DFT results

bare Mo(110) as against amorphous HfO2 with 6.7 × 10¹⁴ OH/cm², initial uptake of MoO2Cl2 after the inhibitor (dimethylamino)trimethylsilane (100 Pa; a full layer wherever it stays), precursor at 10 Pa
functional: transition-state theory on rev-vdW-DF2//r²SCAN+rVV10 (no better than guessing on published processes)
remark: this method missed its lab check on sticking probabilities; first steps on ideal surfaces, not a film's selectivity; one patch of a glass that a learned potential made; this approach missed its lab check on selectivity; uptake on Mo(110) may be too high
log10 of the uptake rate on Mo(110) over that on HfO2 (250 °C): 5.0